DFT results

Crystal  Space group  System  Method  Remark  Result
IrSi  No. 62  interstitial Mn (Mn$_{i}$)  r2SCAN  not checked against measurements  solution energy of Mn relative to bulk Mn 1.55 eV
an extra Ni atom in densified amorphous SiO2  -  charge +3, Fermi level at mid-gap, mean over cells' lowest sites  r²SCAN+rVV10 on r²SCAN geometries  not checked against measurements; the glass is a bond-switching model; charge or spin leaves the guest in some cells; an electronic state is unsure  solution energy relative to bulk Ni 7.77 eV; solution energy relative to an isolated Ni atom 2.92 eV